DFT results

At the DFT (LDA) level, PdNiLa<sub>2</sub> (space group #123) shows a density of states within about 0.2 eV of the Fermi level of 0.948 states/eV per atom.
According to AM05, Ti6CuTe2 (space group P-62m) (remark: doubtful: the average over energy may be far from the value at the Fermi level itself, and can even change the other way) has a density of states within about 0.2 eV of the Fermi level of 0.713 states/eV per atom.
At the rVV10 level, TaTi<sub>2</sub>Ge (space group #225) (lattice fixed to that of Ti<sub>2</sub>TaSn) shows a density of states within about 0.2 eV of the Fermi level of 0.854 states/eV per atom and a mean Fermi velocity of 3.010 10⁵ m/s.
According to HSE12, L12 Rh<sub>3</sub>V (uniaxial [111] strain of +1.5%, laterally clamped) has a density of states within about 0.2 eV of the Fermi level of 0.345 states/eV per atom, a mean Fermi velocity of 6.893 10⁵ m/s, an energy relative to the unstrained cell of 5.395 meV/atom and a uniaxial stress, positive in tension of 8.606 GPa.